First-principles data

## Mo3VSe8 (P-6m2)
AM05+SOC results
magnetization M: 0.07 μ_B/atom